Task: estimate the LAK on r2SCAN geometries result for InN:O (P63mc, [O] = 2.0×10²¹ cm⁻³, 6.25% of N sites) (periodic dopants in charge state q = 0, undoped lattice parameters from r2SCAN, w/o SOC) (remark: not checked against measurements).
Answer: number of delocalised electrons contributed per dopant 1

Q: What does TASK on r2SCAN geometries give for GaSb (F-43m) at a substitutional Se doping level of 2.7×10²⁰ cm⁻³ (Sb-site dopant fraction x = 1.56%) (periodically arranged neutral impurities, cell dimensions from r2SCAN+rVV10 for the undoped crystal, no spin-orbit interaction) (remark: not checked against measurements)?
A: The number of delocalised electrons contributed per dopant is 1.

Q: What does LAK on r2SCAN geometries give for BP (F-43m) with C on 6.25% of the B sites (2.7×10²¹ cm⁻³) (periodic array of neutral dopants, at the undoped r2SCAN lattice, no spin-orbit coupling) (remark: not checked against measurements)?
A: The number of delocalised electrons contributed per dopant is 1.

Q: What does TASK on r2SCAN geometries give for MgZnO₂ (Pmc21) with 6.25% of the Zn sites occupied by In (1.3×10²¹ cm⁻³) (ordered alloy, periodically repeated neutral dopants, lattice constants fixed at the undoped r2SCAN values, no SOC) (remark: not checked against measurements)?
A: The number of delocalised electrons contributed per dopant is 1.

Q: What does TASK on r2SCAN geometries give for cubic ZnS (F-43m) with I on 6.25% of the S sites (1.6×10²¹ cm⁻³) (periodic array of neutral dopants, at the undoped r2SCAN lattice, no spin-orbit coupling) (remark: not checked against measurements)?
A: The number of delocalised electrons contributed per dopant is 1.

Task: estimate the TASK on r2SCAN geometries result for O-site-doped InGaZnO₄ (R3m, H/(H + O) = 1 at.%, N_H = 4.9×10²⁰ cm⁻³) (layered crystal, Ga and Zn never sharing a layer, neutral dopant supercell, site bonded to 1 Ga and 3 Zn, cell not relaxed after doping (undoped r2SCAN lattice), no spin-orbit) (remark: not checked against measurements).
Answer: number of delocalised electrons contributed per dopant 1

Task: estimate the TASK on r2SCAN geometries result for cubic SrTiO₃ (Pm-3m) doped with Nb on 6.25% of the Ti sites (1.0×10²¹ cm⁻³) (periodic dopants in charge state q = 0, undoped lattice parameters from r2SCAN, w/o SOC) (remark: not checked against measurements; forms that distort the whole host were lower).
Answer: number of delocalised electrons contributed per dopant 1

Q: What does r2SCAN give for Zn-site-doped InGaZnO₄ (R3m, B/(B + Zn) = 6.25 at.%, N_B = 7.7×10²⁰ cm⁻³) (Ga/Zn layer-ordered crystal, periodic neutral dopants on C_s sites, pristine r2SCAN cell, no SOC) (remark: not checked against measurements; another form is close in energy, and other methods may prefer it)?
A: The number of delocalised electrons contributed per dopant is 1.

Q: What does TASK on r2SCAN geometries give for BAs (F-43m) with Ge on 6.25% of the B sites (2.3×10²¹ cm⁻³) (periodic array of neutral dopants, at the undoped r2SCAN lattice, no spin-orbit coupling) (remark: not checked against measurements)?
A: The number of delocalised electrons contributed per dopant is 1.